First-principles data

When the point defect $\mathrm{V_{Hf}}^{0}$ in hexagonal hafnium(III) nitride (P6$_3$/mmc) (36-site supercell) is calculated with rev-vdW-DF2, the density of electronic states g(E) within roughly 0.4 eV on either side of the Fermi level is 0.234 states/eV per atom.

When Zr3Ta2C5 (R-3m) is calculated with DFT (PBEsol), the density of electronic states g(E) within roughly 0.4 eV on either side of the Fermi level is 0.263 states/eV per atom.